At the G0W0 from r2SCAN level, lanthanum gold oxide (LaAuO3) in #62 shows an offset of the lowest direct bandgap above the fundamental bandgap in one-shot GW before excitonic corrections of 0.10 eV. According to r2SCAN+U, V12Si5O24 in #5 has a maximum altermagnetic splitting ΔE_max of 0.15 eV, a mean altermagnetic spin-splitting energy ⟨ΔE⟩ of 0.027 eV and an energy of the lowest non-altermagnetic order relative to the lowest altermagnetic order of 4.6 meV per magnetic atom. At the r2SCAN+rVV10 level, HfAsTe in Immm shows a heat of formation of -0.92 eV/atom. At the PBEsol+DMFT at 600 K with a fixed double counting, paramagnetic level, beta-V2N in P-31m (double counting: fixed, bands: pbesol, kelvin: 600) shows a DMFT bandgap E_g in the PM phase of 0.0 eV, a DFT+DMFT mass enhancement factor of 1.27, a Sommerfeld constant per formula unit calculated within DMFT of 5.0 mJ/(mol K²), a DMFT long-time local moment along one axis in the paramagnetic state, maximum over sites of 0.15 μ_B and a largest DMFT instantaneous on-site magnetic moment (z component) of 1.80 μ_B. At the r2SCAN level, the (100) surface of Hg2SiOF6 in Fd-3m shows a surface formation energy of 0.53 J m-2. At the r2SCAN level, magnesium rhodium hydride (Mg3Rh2H12) in #147 shows a B_0 of 50 GPa. At the r2SCAN+rVV10 level, lanthanum vanadium sulfide (LaVS4) in #1 shows a heat of formation of -1.56 eV/atom. According to r2SCAN, SrW2O7 in P4/mmm has a heat of formation of -2.42 eV/atom. At the DD-r2SCANH with spin-orbit coupling level, LuB3O6 in #29 shows a computed band gap E_g of 8.83 eV. At the r2SCAN+rVV10 level, ReBrCl3 in #61 shows a heat of formation of -0.76 eV/atom. At the HSE06 with spin-orbit coupling level, rubidium barium mercury antimonide (RbBaHgSb) in #129 (donors: 5, acceptors: 5, bias: 0.3) shows a computed minimum direct gap minus fundamental gap of 0.08 eV and an n-region electron density-of-states mass m_de of 1.20 m0. According to r2SCAN, niobium monofluoride in #12 has a ρ_calc of 6.49 g/cc, a formation energy with respect to competing phases of 98 meV atom⁻¹, a cohesive energy of the solid of 5.67 eV/atom and a density of states at the Fermi level of 0.23 per eV per atom. At the r2SCAN level, MoB2O6 in #31 shows a heat of formation of -2.30 eV/atom. At the r2SCAN level, Zr5C4Sb in #51 (no spin) shows a heat of formation of -0.83 eV/atom. At the r2SCAN+DMFT at 600 K, paramagnetic level, calcium titanium oxide (CaTiO2) in #166 (double counting: following, bands: r2scan, kelvin: 600) shows a PM-phase electronic gap within DMFT of 0.0 eV, a DMFT long-time local moment along one axis in the paramagnetic state, maximum over sites of 1.25 μ_B and a largest DMFT instantaneous on-site magnetic moment (z component) of 1.79 μ_B. According to r2SCAN, ilmenite-type NiMnO3 has a ρ_calc of 5.77 g/cc, a formation energy with respect to competing phases of -54 meV atom⁻¹ and a cohesive energy of the solid of 5.03 eV/atom. At the r2SCAN level, chromium iron germanide (CrFeGe) in #164 shows a heat of formation of 0.02 eV/atom. At the r2SCAN level, the (11-2) surface of Ni4B3 in C2/c (no spin) shows an E_vac − E_F of 4.95 eV. According to the learned potential PET-OMATPES, at its own relaxed structure and not DFT's, barium scandium vanadium nitride (Ba2ScVN4) in #29 has a mean atomic volume of the MLFF-optimized structure of 17.29 A^3/atom, a formation energy from a machine learning potential at its own optimized geometries of -1.353 eV/atom and a MLIP energy above competing phases (MLIP-relaxed structures) of 163 meV atom⁻¹. According to r2SCAN+U, strontium manganese gallium oxide (SrMnGa2O6) in #12 has a net magnetization of 0.00 μB/atom. According to r2SCAN, the (111) delta-titanium(II) hydride surface has an E_vac − E_F of 4.04 eV. According to r2SCAN+U+rVV10, FeSn(SeO3)2 in #194 has a maximum local moment m_max of 3.51 μ_B, a saturation magnetization of 0.00 T and an energy of the lowest non-ferromagnetic order relative to the ferromagnetic state of -7 meV per magnetic atom. According to r2SCAN, Li5Fe4Co2As6 in Cmm2 has a net magnetization of 0.00 μB/atom. According to r2SCAN+U, MgAl4V3O4(BO3)4 in #6 has a maximum local moment m_max of 2.18 μ_B, a saturation magnetization of 0.00 T and an energy of the lowest non-ferromagnetic order relative to the ferromagnetic state of -103 meV per magnetic atom.